With r²SCAN, we obtain for Al2 Pt5 Sc1 (space group I4/mmm) a root-mean-square Fermi velocity of 7.66 10⁵ m/s, a plasma frequency along a of 3.93 eV, a plasma frequency along b of 3.93 eV and a plasma frequency along c of 4.76 eV. With rev-vdW-DF2, we obtain for Ba1 Ga1 Ge1 (space group P63/mmc) a volume of 27.8 Å³ per atom. With the Boltzmann equation for a metal (r²SCAN, scaled by Ziman's formula, with PBEsol's spin-orbit correction), we obtain for Ta2Si (space group I4/mcm) a phonon-limited resistivity at 77 K by Ziman's formula in r2SCAN, with any correction for spin-orbit coupling of 6.51 μΩ cm. With r²SCAN+rVV10, we obtain for the (110) surface of KAuSe2 (space group P4/mbm) a surface energy of 0.37 J/m².